{"compound": "Ag1 S3 Ta1", "space_group": "Cmcm", "system": "substitutional arsenic on the sulfur site (As_S) (4-fold site), substitution level 1/18", "method": "PBEsol", "lattice constant a [Å]": 3.311, "lattice constant b [Å]": 14.14, "lattice constant c [Å]": 7.690, "mean distance from the doped site to its 4 nearest neighbours [Å]": 2.534, "change in volume per atom [%]": 0.540}